formula, space group, case, theory, remark, ²³Na NQCC [MHz], net spin within the atom's Voronoi cell [electrons]
diamond cubic Si, Fd-3m, "Au on Si's site next to interstitial Na, charge +1, spin 1/2, about Cs symmetry, nucleus: Na with 9 Si at 2.52 to 2.84 Å and 1 Au at 2.68 Å, part of the defect, 4.47 Å from the atom with the most spin", HSE06, the ground state is unsure, -0.32, 0.006
ZnO (zinc monoxide), -, "Cu-Na pair (Cu(Zn)–Na(Zn)), charge -1, spin 1/2, about Cs symmetry, nucleus: Na with 4 O at 2.18 to 2.22 Å, part of the defect, 3.11 Å from the atom with the most spin", HSE06, -, -0.40, 0.001